With r2SCAN, we obtain for Zr₅Cd₄PbB₈ (#187) a formation energy of -0.71 eV/atom.

Calculations on CsRbBa₃IrTa₃O₁₃ (#63) with r2SCAN+rVV10 yield a formation energy of -2.90 eV/atom.

With B3LYP, we obtain for LuCu₁₆B₁₅S₃₂ (#81) a formation energy of -0.47 eV/atom.

With r2SCAN, we obtain for ScB₃C₃ (#189) a formation energy of -0.36 eV/atom.

With r2SCAN, we obtain for WMoNi2P4 (P-6m2) a formation energy of -0.57 eV/atom.

With r2SCAN, we obtain for LiMg₂AlO₄ (#26) a formation energy of -2.89 eV/atom.

Calculations on Ta3B2C2 (P-6m2) with r2SCAN yield a formation energy of -0.67 eV/atom.

Calculations on Cd₄Zn₄S₇ (#216) with r2SCAN yield a formation energy of -0.79 eV/atom.

Calculations on Li₃As₄O₁₂ (#2) with r2SCAN+rVV10 yield a formation energy of -1.54 eV/atom.

With r2SCAN, we obtain for Ti₂Ir₂PtZn (#65) a formation energy of -0.80 eV/atom.

Calculations on Lu₂ZnSe₄ (#166) with r2SCAN yield a formation energy of -1.71 eV/atom.

Calculations on aluminum tantalate (AlTaO₄) (#109) with HSE06 yield a formation energy of -3.00 eV/atom.

With r2SCAN, we obtain for CuGaHfS₄ (#91) a formation energy of -1.09 eV/atom.

With r2SCAN, we obtain for PdPtAl₄ (#123) a formation energy of -0.80 eV/atom.

With PBEsol, we obtain for LiCu₄Sb (#216) a formation energy of -0.12 eV/atom.

Experimentally, AgCl (Fm-3m) has a formation enthalpy of -127.07 kJ/mol (298.15 K). Calculations on rocksalt silver chloride with r2SCAN yield a formation energy of -0.64 eV/atom.